* Co2Cu (I4/mmm): DFT-PBEsol cell volume per atom 12.8 Å3/atom